PBE+D3(BJ) gives strontium disilicide(110) (space group I4_1/amd, tetragonal) (film 7.7 angstroms in thickness) (remark: doubtful: it includes the strain energy of another functional's geometry) a surface formation energy of 1.0 J m-2. GGA-PBEsol gives Hf3Si2(100) (space group P4/mbm, tetragonal) (film 3.5 angstroms in thickness) a surface formation energy of 2.6 J m-2. SevenNet-l3i5 (machine-learned potential) predicts that the (10-10) surface of PtTe2 (space group P-3m1) (14.0 Å film) has a surface formation energy of 0.4 J m-2. MACE-MPA-0 (machine-learned potential) predicts that the (111) surface of L12 Pd3Fe (space group Pm-3m) (4.5 Å film) has a surface formation energy of 1.4 J m-2. PET-OMAD-S (machine-learned potential) predicts that CaZrBi2(11-20) (space group R-3m, rhombohedral) (film 4.3 angstroms in thickness) has a surface formation energy of 0.6 J m-2. GGA-PBE gives CaF2-type AuIn2(110) (film 7.1 angstroms in thickness) a surface formation energy of 0.5 J m-2. GGA-PBE predicts that VFeSb(110) (space group F-43m, cubic) (film 6.1 angstroms in thickness) (remark: doubtful) has a surface formation energy of 1.8 J m-2. GGA-PBE predicts that hafnium zirconate(010) (space group P2_1/m, monoclinic) (film 7.1 angstroms in thickness) (remark: doubtful: it includes the strain energy of another functional's geometry) has a surface formation energy of 0.9 J m-2. PET-OMat-S (machine-learned potential) gives TiW4(0001) (space group R-3m, rhombohedral) (film 4.6 angstroms in thickness) a surface formation energy of 3.2 J m-2. CHGNet 0.3.0+D3(BJ) (machine-learned potential) gives rh-diindium trioxide(0001) (film 4.9 angstroms in thickness) a surface formation energy of 1.1 J m-2. GGA-PBEsol gives the (110) surface of zinc-blende GaN (space group F-43m) (7.9 Å film) a surface formation energy of 2.0 J m-2. PET-MAD-S 1.6 (machine-learned potential) predicts that the (001) facet of sodium hexafluoroarsenate(V) (space group Fm-3m, cubic) (film 12.1 angstroms in thickness) has a surface formation energy of 0.2 J m-2.